With r2SCAN, we obtain for La2Mg6SiGe (Amm2) a density of states within about 0.2 eV of the Fermi level of 0.431 states/eV per atom. With BEEF-vdW, we obtain for Au6InGe (I4/mmm) a density of states within about 0.2 eV of the Fermi level of 0.332 states/eV per atom. Calculations on Al2Mo5 (C2/m) with PBEsol yield a formation energy of -0.11 eV/atom. Calculations on Al2GaSb2As (I4mm) with LDA (VWN) yield a density of states within about 0.2 eV of the Fermi level of 0.519 states/eV per atom. Calculations on Hf4Pt4InGaSb2 (I-4) with HSE06 yield a computed smallest direct gap of 1.285 eV and a median energy of the optical transitions of 4.103 eV. With PBEsol, we obtain for Pd3Co2 (Cmmm) a lowest optical phonon at the zone centre (negative if imaginary) of 96.92 cm⁻¹. With rVV10, we obtain for 1T-silicon ditelluride (P-3m1) (-1.5% uniaxial strain along [11-20]) a volume of 28.6 Å³/atom. With PBEsol+DMFT, we obtain for TaFeCo4 (F-43m) (on the lattice of HfFeCo4) a largest lasting moment of a d shell in the paramagnet of 2.436 μB and a largest instantaneous moment of a d shell of 2.693 μB.